DFT results

At the RPBE ΔSCF on r²SCAN+rVV10 geometries level, a surface Ti atom (bonded to H and 8 Si, and to Ge of the adsorbate; level with the adsorbate-free surface's top heavy atom; one of 2 alike) beside intact adsorbed GeH4 on clean C54-TiSi2(001) slab (adsorbed at a surface density of 0.64 × 10¹⁴ per cm²) (remark: its lab check passed, but had no case like this; the thin slab distorts; the surface is metastable, as it has a lower form; partly dissociated, with a bond stretched by over 18%; its calibration, in a metal, may not carry over; at best metastable, as a reacted form is lower) shows an E_B(Ti 2p3/2) (E_F = 0, calibrated to one experimental line) of 453.96 eV.